H interstitial near the SiO2–Si(110) interface, 0.3 Å into Si, measured from interface 1, 1 Si bonds (q = +1), 1 Si bonds (q = -1)
functional: TASK
remark: one site in one model; its rebonding leaves an atom further out short of a bond; the same calculation in HSE06 missed its lab check
effective correlation energy U for defect charge q = 0: -0.84 eV

interstitial O in amorphous InGaZnO4, at a site where it rests at charge 0 as a peroxide ion, with O bonded to Ga at 2.04 Å, Zn at 2.16 Å, In at 2.27 Å, and O bonded to Ga at 2.06 Å, Ga at 2.15 Å, In at 2.42 Å
functional: DFT (r2SCAN)
remark: a learned potential made the glass; not checked against measurements, and a related check on crystals missed; a single hole may be bound too weakly; one site in one model; includes a lasting rearrangement of the glass; a lower form of another sort isn't counted
effective correlation energy U: -0.57 eV

interstitial O near the interface of Hf0.5Zr0.5O2/SiO2 on Si(001), 1.5 Å into the amorphous SiO2 from interface 2, the first interface of SiO2 with Hf0.5Zr0.5O2, bonded to 1 O + 1 Si at charge 0, bonded to 2 Si at charge -2
functional: TASK
remark: one site in one model; the defect moves or rebonds away from this site; not converged with the cell's size; its depth differs with its charge; the same calculation in HSE06 missed its lab check
effective correlation energy U for defect charge q = -1: -1.34 eV

O vacancy near the interface of amorphous Al2O3 on one-layer MoS2, 3-coordinated site (all Al) in amorphous Al2O3, 2.8 Å away from interface 2
functional: r2SCAN+rVV10
remark: one site in one model; a nearby site is lower; a lower state of another sort isn't counted; includes a wider rearrangement of the stack; a lower structure may be missing; the same calculation in HSE06 missed its lab check
effective correlation energy U for defect charge q = +1: 0.18 eV